Computed values

Ru$_{2}$ScGe$_{2}$ in I4/mmm, Ge$_{\mathrm{i}}$[0] defect, 25-atom host supercell, chemical potentials taken from the elemental phases by optB88-vdW (remark: doubtful: it includes the strain energy of another functional's geometry) → defect formation energy 2.23 eV
Cd8SSe7 in P3m1, neutral Se vacancy (site 1 of 7), 48-atom cell, from the pure elements by HSE06 (remark: doubtful: it includes the strain energy of another functional's geometry) → defect formation energy 3.11 eV
ordered Cd$_{0.8}$Zn$_{0.2}$Se$_{0.2}$Te$_{0.8}$ in Cm, Vac$_{\mathrm{Te}}$[0] defect (site 3 of 4), 30-atom host supercell, chemical potentials taken from the elemental phases by HSE06 (remark: doubtful: it includes the strain energy of another functional's geometry) → defect formation energy 2.66 eV
Al$_{5}$PtMg in P4/mmm, Vac$_{\mathrm{Al}}$[0] defect (12-fold site), 28-atom host supercell, chemical potentials taken from the elemental phases by HSE06 (remark: doubtful: it includes the strain energy of another functional's geometry) → defect formation energy 1.56 eV
Al7P4As3 in Cm, neutral Al vacancy (site 4 of 7), 42-atom cell, from the pure elements by r2SCAN → defect formation energy 5.43 eV
CuPd$_{12}$Sb$_{3}$ in P4/mmm, Vac$_{\mathrm{Pd}}$[0] defect (site 1 of 5), 32-atom host supercell, chemical potentials taken from the elemental phases by r²SCAN+SOC (remark: doubtful: it includes the strain energy of another functional's geometry) → defect formation energy 1.31 eV
Pb5SSe2Te2 in Immm, neutral Se-on-Pb antisite (next to 2 S and 4 Te), 30-atom cell, from the pure elements by r²SCAN+rVV10 (remark: doubtful: it includes the strain energy of another functional's geometry) → defect formation energy 1.84 eV
Ti2Ru3Ni2Al3 in P4mm, neutral Ti vacancy (next to 1 Al, 8 Ru and 5 Ti), 40-atom cell, from the pure elements by PBEsol → defect formation energy 4.28 eV